Simulation summary

monoclinic hafnium(IV) oxide, Sn–S complex (Sn<sub>Hf</sub>–S<sub>O</sub>), charge state +2, at the O site coordinated by 3 Hf at 2.04–2.14 Å by r²SCAN => net atomic charge from Bader analysis for one O atom 4.1 Å from the center of the defect -1.28 e, net atomic charge from Bader analysis for one O atom 4.5 Å from the center of the defect -1.33 e
α-aluminum(III) oxide, Si–La complex (Si<sub>Al</sub>–La<sub>Al</sub>), charge state -1 by r²SCAN => net atomic charge from Bader analysis for one O atom 1.3 Å from the center of the defect -1.65 e, net atomic charge from Bader analysis for one O atom 1.9 Å from the center of the defect -1.51 e, net atomic charge from Bader analysis for one O atom 2.0 Å from the center of the defect -1.69 e, net atomic charge from Bader analysis for one O atom 2.3 Å from the center of the defect -1.64 e, net atomic charge from Bader analysis for one O atom 2.5 Å from the center of the defect -1.69 e, net atomic charge from Bader analysis for one O atom 2.6 Å from the center of the defect -1.62 e